Crystal; Space group; Functional; Heat of formation [eV atom⁻¹]
Mn3B2; P4/mbm; GGA-PBE; -0.36
Al5TlSr5; P-6m2; r²SCAN; -0.34